Simulation summary

At the transition-state theory on rev-vdW-DF2//r2SCAN+rVV10 level, the reaction Si-H* + BCl3 → Si-Cl* + BHCl2 (ligand's swap with surface hydrogen) on Si(100)-(2×1), with one H on each dimer atom (1.18 nm² cell) (remark: not checked against measurements) shows a log10(k/s⁻¹) from the adsorbed state at 300 °C of 6.8 and a log10(k/s⁻¹) from the adsorbed state at 400 °C of 7.5.